DFT results

Calculations on Ru4PtGa5 [P4/mmm, tetragonal] with PET-MAD-S 1.6 (machine-learned potential) (remark: without LO-TO splitting) yield a highest-frequency Γ mode without LO–TO splitting of 233 cm⁻¹.
Calculations on BaAgPO4 [P-421m, tetragonal] with PBEsol yield an average volume per atom of 18.0 Å³ per atom.
With r2SCAN, we obtain for Ir2SbAsS2 [P21, monoclinic] an electron effective mass of 0.49 m₀.
With PBEsol, we obtain for Co3PtNi2 [P2/m, monoclinic] (uniaxially strained by +0.75% along [010]) a maximum distance from Co to its first-shell neighbors of 2.583 angstrom and an average transverse strain of -0.197 %.
With HSE06, we obtain for SrCa5Pt3Li3 [Cm, monoclinic] (external pressure of 1 GPa) a theoretical band gap Eg of 0.00 eV.
Calculations on PtIr2NiGe4 [Pm] with WC (remark: doubtful: it includes the strain energy of another functional's geometry) yield an E_form of -0.40 eV atom⁻¹.
Calculations on Cu2MoCl6 [R-3, rhombohedral] (+1.5% biaxial strain parallel to (0001)) with rev-vdW-DF2 yield a magnetization M of 0.22 μB/atom.
With rev-vdW-DF2, we obtain for Sn2ZrS4Te2 [P-3m1] (at 8 GPa) a N(E) within ~0.2 eV of EF of 0.413 states/eV per atom.
Calculations on α-PbO2-type magnesium dihydride (uniaxially strained by -1.6% along [010]) with PBEsol yield a directionally averaged hole effective mass (harmonic mean) of 1.022 m₀, a strain-induced change in total energy of 0.630 meV per atom and a uniaxial stress (+ tensile, − compressive) of -1.165 GPa.
With r2SCANh, we obtain for MgCdZn4Se6 [P3m1, trigonal] (uniaxially strained by -0.75% along [1-100]) a theoretical smallest direct gap of 2.035 eV.
Calculations on ZnSc4As4S [R3m, rhombohedral] (uniaxially strained by -1.5% along [11-20]) with HSE06 yield a theoretical band gap Eg of 1.88 eV.
Calculations on Mn5Ir [Cmmm] with LDA (remark: doubtful: it includes the strain energy of another functional's geometry) yield an E_form of 0.37 eV atom⁻¹.